DFT results

Formula & Space group & Case & Functional & Result & experimental value \\
\hline
antifluorite Mg2Sn & Fm-3m & temperature: 300 & r²SCAN+rVV10 & r2SCAN Boltzmann-transport lattice thermal conductivity κl along the best-conducting direction at 300 K 8.64 W/(m K); κL (avg., isotopically pure, 300 K, r2SCAN-BTE) 9.20 W/(m K); four-phonon contribution to the total scattering rate of heat-carrying phonons at 300 K (BTE, r2SCAN) 6.7 %; cutoff MFP giving half of the total lattice thermal conductivity at 300 K by the BTE with the r2SCAN meta-GGA 34.3 nm; phononic thermal conductivity κph parallel to the crystallographic a axis at 300 K from the BTE at the r2SCAN level 8.64 W/(m K); κL along b at 300 K (r2SCAN, phonon BTE) 8.64 W/(m K) & thermal conductivity = 9.2 W/(m K) (antifluorite, 300 K) \\
SrSnN2 & R-3m, #166 & - & r2SCAN meta-GGA & net magnetization 0.00 μ_B/atom & - \\
MgNiO2 & P4/mmm, #123 & - & r²SCAN+U & calculated VBM–CBM gap 3.58 eV & - \\
Nb12Sn3Bi & Fm-3, #202 & - & r2SCAN meta-GGA & net magnetization 0.00 μ_B/atom & - \\